Calculations on a C atom (in C9H17N2Zr; bonded to 3 H and N; one of 4 alike) of the adsorbed product of the step O-H* + ZrCp(NMe2)3 → O-Zr(C5H5)(NMe2)2* + HNMe2 on hydroxylated m-HfO2(-111) with 2.3 terminal OH, 2.3 bridging OH and 2.3 H2O per nm² (coverage 0.76 per nm²) with r2SCAN ΔSCF on r2SCAN+rVV10 geometries (remark: its lab check passed, but had no case like this; the product may have lower forms) yield a core-level C 1s binding energy (from the vacuum level of the adsorbate-free surface, calibrated to one measured line) of 290.04 eV. With r2SCAN ΔSCF on r2SCAN+rVV10 geometries, we obtain for a C atom (in C3H9Si; bonded to 3 H and Si, and to Ru of the surface; one of 2 alike) of the adsorbed product of the step SiMe3(NMe2) → SiMe3* + NMe2* on bare Ru(0001) (coverage 0.99 per nm²) (remark: its lab check passed, but had no case like this; the product may have lower forms) a core-level C 1s binding energy (from the Fermi level, calibrated to one measured line) of 283.78 eV. Calculations on a C atom (bonded to 3 H and C; C-C 1.53 Å) of intact adsorbed Ru(EtCp)2 on bare (0001)-oriented β-Si3N4 surface (coverage 0.67 per nm²) with r2SCAN ΔSCF on r2SCAN+rVV10 geometries (remark: its lab check passed, but had no case like this; the surface is metastable, as it has a lower form; partly dissociated, with a bond stretched by over 18%) yield a core-level C 1s binding energy (from the vacuum level of the adsorbate-free surface, calibrated to one measured line) of 290.49 eV. Calculations on a C atom (in C4H13N2OSi; bonded to 3 H and N; one of 4 alike) of the adsorbed product of the step O-SiH(NMe2)2* + H2O2 → O-Si(NMe2)2(OH)* + H2O (earlier: SiH(NMe2)3 binds at O-H and loses NMe2 as HNMe2) on α-cristobalite SiO2(101) surface with 4.9 single silanol groups per nm² (coverage 0.61 per nm²) with r2SCAN ΔSCF on r2SCAN+rVV10 geometries (remark: its lab check passed, but had no case like this; the product may have lower forms) yield a core-level C 1s binding energy (from the vacuum level of the adsorbate-free surface, calibrated to one measured line) of 291.35 eV. Calculations on a C atom (bonded to H and 2 C; one of 2 alike) of intact adsorbed InCp on clean Cu(111) (coverage 1.14 per nm²) with r2SCAN ΔSCF on r2SCAN+rVV10 geometries (remark: its lab check passed, but had no case like this) yield a core-level C 1s binding energy (from the Fermi level, calibrated to one measured line) of 284.34 eV. With RPBE ΔSCF on r2SCAN+rVV10 geometries, we obtain for a C atom (in C5H5Mg; bonded to H, 2 C and Mg; one of 5 alike) of reacted MgCp2 (split into C5H5Mg (on Ir) and C5H5 (on Ir)) on clean Ir(111) (coverage 0.98 per nm²) (remark: its lab check passed, but had no case like this; other products may be lower; a charge-transfer final state, so the main line may lie higher) a core-level C 1s binding energy (from the Fermi level, calibrated to one measured line) of 284.09 eV.